DFT results

An iridium substitutional on nickel (IrNi) in Ni1 Sn1 Ti1 in I-4m2 (+0.75% (001) epitaxial strain, dopant fraction 1/8) was studied in PBE, where its length of lattice vector a equals 4.238 Å, its unit cell dimension c equals 5.985 Å, its mean dopant–neighbour distance over the 8 closest atoms equals 2.642 Å and its ΔV_atom/V_atom equals 1.097 %.
An antimony substitutional on sulfur (SbS) (next to 3 Re) in Re1 S4 Sn1 in P-6m2 (site fraction 1/16) was studied in PBE+D3(BJ), where its length of lattice vector a equals 3.422 Å, its unit cell dimension c equals 11.69 Å, its mean dopant–neighbour distance over the 3 closest atoms equals 2.791 Å and its ΔV_atom/V_atom equals 0.756 %.